Computed values

## magnetite (Fe₃O₄), (001) biaxial strain, ε = -1.6%
PBEsol results
remark: doubtful: the average over energy may be far from the value at the Fermi level itself, and can even change the other way
spin polarisation near the Fermi level: -71.37 %

## Mn₂Co₃Ni₃ (No. 115), uniaxially strained by -1% along [001]
PBE results
remark: doubtful
spin polarisation near the Fermi level: 14.94 %

## Ba₂PrSbO₆ (No. 225)
PBEsol results
spin polarisation near the Fermi level: 100 %
highest spin moment of any atom: 1.802 μB

## Sr₂RuNbO₆ (No. 123), uniaxially strained by +1% along [110]
PW91 results
remark: doubtful
spin polarisation near the Fermi level: -48.37 %

## MnCo₄Ni₃ (No. 115), uniaxially strained by -2% along [001]
PBE results
remark: doubtful
spin polarisation near the Fermi level: -47.60 %

## cubic CoZrF₆
r2SCAN results
spin polarisation near the Fermi level: -100 %
highest spin moment of any atom: 2.635 μB

## Co₄FePt₃ (No. 139), +3% biaxial strain in (001), no Poisson relaxation
PBE results
remark: doubtful
spin polarisation near the Fermi level: -73.61 %
ΔE vs. the undeformed cell: 31.74 meV atom⁻¹

## Ni₈CN (No. 123), spin-polarized, FM
PBE results
remark: doubtful
spin polarisation near the Fermi level: -40.34 %

## Ba₂VRuO₆ (No. 123), +3.6% shear deformation between [100] and [001]
LDA results
remark: doubtful
spin polarisation near the Fermi level: 3.04 %

## NiCrS₂Br₂, isolated sheet
PBEsol results
remark: doubtful
spin polarisation near the Fermi level: -39.01 %

## SrPbRu₂O₆ (No. 123)
LDA results
spin polarisation near the Fermi level: 5.02 %
highest spin moment of any atom: 0.405 μB

## VS₂, isolated sheet
PBEsol results
spin polarisation near the Fermi level: -0.51 %
average in-plane Young's modulus Y_2D: 98.82 N/m

## Y₂TiAlO₆ (No. 225)
PBEsol results
spin polarisation near the Fermi level: 35.35 %
highest spin moment of any atom: 0.278 μB

## VRu₂NbO₈ (No. 6), cell parameters taken from VTa₂NbO₈
PBEsol results
spin polarisation near the Fermi level: 11.45 %

## Co₃In₂ (No. 164)
PBE results
remark: not the ground state
spin polarisation near the Fermi level: -56.37 %
highest spin moment of any atom: 1.846 μB

## MnGaGe (No. 129)
PBE results
remark: doubtful
spin polarisation near the Fermi level: -26.47 %

## α′-CoFe
PBE results
spin polarisation near the Fermi level: -56.62 %
G_VRH: 91.52 GPa
E_Hill: 236.6 GPa
elastic tensor component C11: 263.4 GPa
elastic tensor component C12: 153.2 GPa
elastic tensor component C44: 128.5 GPa

## Fe₂SbCl, isolated sheet
PBEsol results
remark: doubtful
spin polarisation near the Fermi level: 34.19 %

## YScMn₂O₆ (No. 164)
PBEsol results
remark: doubtful
spin polarisation near the Fermi level: -5.30 %

## Ti₃Co₃Ge₂Si (No. 189), (0001) biaxial strain, ε = +0.5%
LDA results
spin polarisation near the Fermi level: 7.47 %
highest spin moment of any atom: 0.221 μB

## CeAuSn (No. 186)
PBEsol results
spin polarisation near the Fermi level: 92.89 %
highest spin moment of any atom: 0.859 μB

## WReTe₄ (No. 187), under 1 GPa pressure
rVV10 results
spin polarisation near the Fermi level: 33.94 %
highest spin moment of any atom: 0.550 μB

## TaV₂MoSe₆ (No. 146)
PBEsol results
remark: doubtful: the average over energy may be far from the value at the Fermi level itself, and can even change the other way
spin polarisation near the Fermi level: 16.18 %

## VSnSe₄, isolated sheet
PBE results
remark: doubtful
spin polarisation near the Fermi level: 56.27 %
highest spin moment of any atom: 0.931 μB